Simulation summary

Q: What does optPBE-vdW give for a (001) film of SrZn (about 12 Å thick, with Hg for the outermost Zn)?
A: The N(E) within ~0.2 eV of E_F is 0.956 states/eV per atom.

Task: estimate the PBEsol result for the (001) surface of CaPtGa2 in Cmcm (6.9 Å film).
Answer: N(E) within ~0.2 eV of E_F 0.439 states/eV per atom

Q: What does LDA give for hexagonal CuTi6Te2 in P-62m?
A: The N(E) within ~0.2 eV of E_F is 0.733 states/eV per atom.

Task: estimate the LDA result for the (11-20) surface of trigonal NbTaC in P3m1 (7.8 Å film).
Answer: N(E) within ~0.2 eV of E_F 0.619 states/eV per atom